{"compound": "rhombohedral PdSr2Zn", "space_group": "R3m, rhombohedral", "method": "r2SCAN+rVV10", "formation energy [eV per atom]": -0.4}
{"compound": "monoclinic N6Sr5Ti2", "space_group": "C2/c, monoclinic", "method": "r2SCAN", "formation energy [eV per atom]": -1.3}
{"compound": "orthorhombic NSiZr3", "space_group": "Cmcm, orthorhombic", "method": "r2SCAN", "formation energy [eV per atom]": -1.3}
{"compound": "K3GeTe3", "space_group": "C2/c", "method": "r2SCAN+rVV10", "formation energy [eV per atom]": -1.0}
{"compound": "tetragonal Au5CdCe", "space_group": "I-4m2, tetragonal", "method": "r2SCAN", "formation energy [eV per atom]": -0.5}
{"compound": "monoclinic Gd7Nb8O32Y", "space_group": "C2, monoclinic", "method": "r2SCAN", "formation energy [eV per atom]": -3.4}
{"compound": "orthorhombic Hf2N", "space_group": "Pnnm, orthorhombic", "system": "non-spin-polarized", "method": "r2SCAN", "formation energy [eV per atom]": -1.4}
{"compound": "tetragonal BaIn2Pt2", "space_group": "I4/mmm, tetragonal", "method": "r2SCAN+rVV10", "formation energy [eV per atom]": -0.8}
{"compound": "hexagonal CSc2Tl", "space_group": "P63/mmc, hexagonal", "method": "r2SCAN", "formation energy [eV per atom]": -0.6}
{"compound": "monoclinic Ir2O6Sc", "space_group": "P21/m, monoclinic", "method": "r2SCAN", "formation energy [eV per atom]": -1.6}
{"compound": "triclinic Bi2K4O5", "space_group": "P-1, triclinic", "method": "r2SCAN+rVV10", "formation energy [eV per atom]": -1.6}
{"compound": "tetragonal C4Nb4Ti", "space_group": "I4/m, tetragonal", "method": "r2SCAN", "formation energy [eV per atom]": -0.7}
{"compound": "monoclinic CaCrF5", "space_group": "C2/c, monoclinic", "method": "r2SCAN+U", "formation energy [eV per atom]": -3.6}
{"compound": "fluorite-type F2Pb", "method": "r2SCAN+rVV10", "formation energy [eV per atom]": -2.6, "measured": "formation enthalpy = -675.99 kJ/mol (beta, 298.15 K)"}
{"compound": "tetragonal O2Sc2Te", "space_group": "I4/mmm, tetragonal", "method": "r2SCAN", "formation energy [eV per atom]": -3.0}
{"compound": "ScZn11Al", "space_group": "Imm2", "method": "r2SCAN", "formation energy [eV per atom]": -0.2}
{"compound": "rhombohedral NaPrTe2", "space_group": "R-3m, rhombohedral", "method": "r2SCAN+rVV10", "formation energy [eV per atom]": -1.6}
{"compound": "orthorhombic NbTa7W4", "space_group": "Immm, orthorhombic", "method": "r2SCAN+rVV10", "formation energy [eV per atom]": -0.1}
{"compound": "cubic CuPdPt6", "space_group": "Fm-3m, cubic", "method": "r2SCAN", "formation energy [eV per atom]": -0.1}
{"compound": "Mg8Hg8Zn16TeSe31", "space_group": "Cm", "method": "HSEsol", "formation energy [eV per atom]": -0.8}
{"compound": "cubic SeZr7", "space_group": "Fm-3m, cubic", "method": "r2SCAN", "formation energy [eV per atom]": -0.1}
{"compound": "rhombohedral BaF6Si", "space_group": "R-3m, rhombohedral", "method": "r2SCAN", "formation energy [eV per atom]": -3.8, "measured": "formation enthalpy = -2894 kJ/mol, or -3.749 eV/atom (298 K)"}
{"compound": "ThCr2Si2-type Co2P2Sr", "method": "r2SCAN+rVV10", "formation energy [eV per atom]": -0.8}
{"compound": "monoclinic N3W2", "space_group": "Cm, monoclinic", "method": "r2SCAN", "formation energy [eV per atom]": -0.6}
{"compound": "monoclinic In3S2Se2", "space_group": "C2/m, monoclinic", "method": "r2SCAN", "formation energy [eV per atom]": -0.7}
{"compound": "monoclinic Ca2CuGa", "space_group": "P21/m, monoclinic", "method": "r2SCAN+rVV10", "formation energy [eV per atom]": -0.3}
{"compound": "HgAl2O4", "space_group": "Fd-3m", "method": "r2SCAN", "formation energy [eV per atom]": -2.4}
{"compound": "orthorhombic Ca6Pb5", "space_group": "Ibam, orthorhombic", "method": "r2SCAN+rVV10", "formation energy [eV per atom]": -0.6}
{"compound": "tetragonal Hg6Tl", "space_group": "P4/mmm, tetragonal", "method": "r2SCAN+rVV10", "formation energy [eV per atom]": 0.0}
{"compound": "rhombohedral BiNi2O6Pb", "space_group": "R3, rhombohedral", "method": "r2SCAN+U", "formation energy [eV per atom]": -1.1}
{"compound": "K2Sn2O3", "space_group": "I213", "method": "r2SCAN+rVV10", "formation energy [eV per atom]": -1.6}
{"compound": "hexagonal Ga3Y5", "space_group": "P63/mcm, hexagonal", "method": "r2SCAN+rVV10", "formation energy [eV per atom]": -0.6}